When Cs3CeF7 (space group Cm, No. 8) is calculated with r²SCAN, the formation energy is -3.50 eV/atom.

When Ba6Rh2PtAu (space group R3) is calculated with r²SCAN, the formation energy is -0.42 eV/atom.